According to r²SCAN+rVV10, CsYTe4 (space group P4/mcc) has a volume per atom of 35.6 Å^3/atom.